First-principles data

DFT-LDA run on Ca2 Cs1 Rb1 Sb2 (P4mm, #99) finished: average volume per atom = 38.7 Å³/atom
PET-OMat-S (machine-learned potential) run on Ag1 Al1 Se1 Te1 (I212121, #24) finished: average volume per atom = 28.3 Å³/atom